Simulation summary

At the r2SCAN-D4//ωB97X-D3(BJ) level, the product complex for the gas-phase ligand-exchange reaction RhCl3 + AlH(CH3)2 → RhHCl2 + Al(CH3)2Cl (multiplicity: singlet) (remark: not checked against measurements; a ground state's spin is unsure) shows a relative enthalpy ΔH at 298 K (isolated reactants taken as zero) of -408.2 kJ/mol.
According to ωB97M-V//ωB97X-D3(BJ), the entrance-channel complex of the gas-phase InCl$_3$ + HI → InCl$_2$I + HCl protolysis (spin-zero state) (remark: not checked against measurements) has a relative enthalpy ΔH at 298 K (isolated reactants taken as zero) of -32.7 kJ/mol.